We ran r²SCAN on HSE06 geometries on Sn on P's site in zinc-blende GaP in F-43m (charge +1, spin 1, about C3v symmetry) (remark: the ground state is unsure) and found that its combined contribution of all gallium atoms to the net spin magnetisation is 0.56 electrons, its combined contribution of all phosphorus atoms to the net spin magnetisation is 0.93 electrons and its combined contribution of all tin atoms to the net spin magnetisation is 0.51 electrons. We ran r²SCAN on HSE06 geometries on the complex formed by silicon replacing gallium and manganese replacing gallium in gallium(III) nitride (GaN) (charge +1, spin 2, about Cs symmetry) and found that its combined contribution of all gallium atoms to the net spin magnetisation is 0.11 electrons, its combined contribution of all manganese atoms to the net spin magnetisation is 3.74 electrons, its combined contribution of all nitrogen atoms to the net spin magnetisation is 0.14 electrons and its combined contribution of all silicon atoms to the net spin magnetisation is 0.01 electrons. We ran DD-PBE0 on HSE06 geometries on the complex formed by nitrogen replacing oxygen and germanium replacing gallium in β-gallium(III) oxide in C2/m (charge +1, spin 1/2, on the Ga site with 4 O at a mean 1.84 Å and the O site with 3 Ga at a mean 1.87 Å, about C1 symmetry) and found that its combined contribution of all gallium atoms to the net spin magnetisation is -0.01 electrons, its combined contribution of all germanium atoms to the net spin magnetisation is 0.00 electrons, its combined contribution of all nitrogen atoms to the net spin magnetisation is 0.87 electrons and its combined contribution of all oxygen atoms to the net spin magnetisation is 0.14 electrons.